Computed values

PET-MAD (a learned potential, unrelaxed) run on P dopant occupying Si site 1 in plane 1 of an amorphous Ti0.50Si0.50 contact to Si (4 Ti and 3 Si nearest neighbors, sample 3) finished: ΔE_seg (bulk reference) = -0.0785 eV
OrbMol (a learned potential, on PBE0 structures) run on formation of H3Si–Al(CH3)–PH2 from Al(CH3) and H3Si–PH2 by insertion finished: binding energy (BE) of the intermediate complex = 11.10 kJ/mol, insertion barrier height = 117.87 kJ/mol, net energy change from reactants to products = -129.32 kJ/mol
PET-MAD (a learned potential) run on Σ13(510) Ir GB (form II) with V_Ir at the tight site finished: grain boundary segregation energy per defect = -2.20 eV, grain boundary formation energy = 1.71 J m⁻², excess volume per unit grain boundary area = 0.361 angstrom
a tunnelling model on r2SCAN (VASP, relaxed) run on In-doped a-Ti0.50Si0.50/Si contact (sample 3, dopant on Si site 2 in plane 4, with 4 Si neighbors) finished: decimal logarithm of the specific contact resistivity in ohm cm² = -9.16